{"compound": "amorphous InGaZnO4 with 6.9 OH per nm²", "system": "surface O atom (bonded to Ga and In, and to Sn of the adsorbate; 1.2 Å below the adsorbate-free surface's top heavy atom) beside the adsorbed product of the step O-SnMe3* + H2O → O-SnMe2(OH)* + CH4 (earlier: SnMe4 binds at O-H and loses Me as CH4), coverage 0.86 per nm²", "method": "r²SCAN+rVV10", "remark": "one small patch, and a learned potential made the glass; the surface is metastable, as it has a lower form; the product may have lower forms", "oxygen–gallium bond length [Å]": 1.86, "oxygen–indium bond length [Å]": 2.17, "substrate–adsorbate bond distance d(O–Sn) [Å]": 2.03}